When Cr on Ru's site at the coherent twin boundary on (10-12) in Ru [P63/mmc] is calculated with RPBE on r2SCAN geometries (remark: not checked against measurements; the guest's magnetic state differs between sites; this method finds another magnetic state), the segregation energy at the smaller site in the fault plane (negative = bound) is -0.434 eV.

We ran RPBE on a single Mo adatom on In-substituted Co(0001) (In in 1/4 of the top layer) (remark: the adatom is metastable, as it's lower once it enters or rearranges the surface; the added element's arrangement is assumed) and found that its exchange-reaction energy with a surface atom is -0.303 eV.

When an O atom (bonded to 3 Ga; 3.80 Å from the defect) at interstitial H (charge -1; as H on metal; nearest metals Ga at 1.5 Å, Ga at 2.0 Å, Ga at 3.2 Å, Zn at 3.3 Å and Ga at 3.6 Å) in gallium zinc oxide (amorphous, 5 Ga per 1 Zn) is calculated with DFT (r2SCAN) (remark: such values missed their lab check; a learned potential made the glass; usually not the lowest form at this charge; includes a lasting rearrangement of the glass), the ¹⁷O quadrupolar coupling constant C_Q is 4.45 MHz and the ηQ is 0.66.

When (dimethylamino)trimethylsilane adsorbed on (0001) face of beta-Si3N4 carrying 6.0 silicon-hydrogen bonds and 6.0 NH groups per square nanometre (1.50 nm² cell) is calculated with ωB97M-V//r2SCAN+rVV10 (remark: not checked against measurements), the non-dissociative adsorption energy (negative if bound) is -0.66 eV.

When an N atom (in C11H24N3Zr; bonded to 2 C and Zr; N-C 1.44 to 1.45 Å, N-Zr 2.04 Å) of reacted ZrCp(NMe2)3 (turned into C11H24N3Zr (with H from the slab, on O)) on OH-terminated amorphous SiO2 (4.1 OH nm⁻²) (coverage 0.69 per nm²) is calculated with r2SCAN on r2SCAN+rVV10 geometries (remark: one small patch, and a learned potential made the glass; the surface is metastable, as it has a lower form; other products may be lower), the atoms-in-molecules (AIM) charge on N in the ground state is -1.27 e, the Q_Bader of N (final state, incl. core-hole charge) is -1.20 e and the change in adsorbate Bader electron population from the ground state to the core-hole state (overestimates electron transfer) is 0.08.

When the gas-phase reaction NbI5 + H2O → NbI4(OH) + HI is calculated with r2SCAN-D4//PBE0-D3(BJ) (remark: not checked against measurements; the barrier from the reactants' complex may be much higher), the one-step barrier height in enthalpy at 298 K with respect to the free reactants is 12.6 kJ/mol.

We ran HSE06 (partly with r2SCAN force constants) + T-matrix and Boltzmann transport on substitutional Ca (Ca_C) in diamond (C) (charge -1, 1 unpaired electron, no free-carrier scattering, 1e20 defects/cm³) (remark: the same calculation in r2SCAN missed its lab check on dopants that give free carriers; leaves out scattering by the defect's spin or reorientation; from a small supercell, whose images affect the defect strongly) and found that its mean phonon-defect scattering rate at 4 THz (mass perturbation only) is 0.25 ns⁻¹, its mean phonon-defect scattering rate at 6 THz (mass perturbation only) is 1.6 ns⁻¹, its mean phonon-defect scattering rate at 8 THz (mass perturbation only) is 7.5 ns⁻¹, its mean phonon-defect scattering rate at 12 THz (mass perturbation only) is 140 ns⁻¹, its mean phonon-defect scattering rate at 16 THz (mass perturbation only) is 130 ns⁻¹ and its mean phonon-defect scattering rate at 24 THz (mass perturbation only) is 69 ns⁻¹.

When Co/Si-terminated CoSi(100) with one Si atom 4.4 Å below the surface replaced by Ag is calculated with r2SCAN+rVV10 on rescaled rev-vdW-DF2 geometries (remark: the same calculation in rev-vdW-DF2 missed its lab check on pure metals; the slab may have a lower magnetic state; the clean slab may be magnetic), the substitutional formation energy E_form (Ag supplied by solid silver, Si removed to solid silicon) is 3.43 eV.